compound  space group  case  functional  carbon-13 contact hyperfine coupling [MHz]  dipolar ¹³C hyperfine coupling constant T (A∥ = a_iso + 2T) [MHz]  N↑ − N↓ in the atom's Voronoi cell [electrons]  s-orbital spin population in the atom's PAW sphere [electrons]  p-projected spin magnetization within the atom's PAW sphere [electrons]
4H-SiC  No. 186  In_Si defect, 4H polytype, charge 0, spin 1/2, on the hexagonal site of Si, about C1 symmetry, nucleus: C with 4 Si at 1.88 to 1.89 Å, 5.93 Å from the atom with the most spin  HSE  7.97  8.99  0.078  0.003  0.049